* ZnCaTeS (R3m, rhombohedral): r2SCAN phonon thermal conductivity κph in the direction where it is highest, from the Boltzmann equation with r2SCAN at 300 K 5.00 W/m·K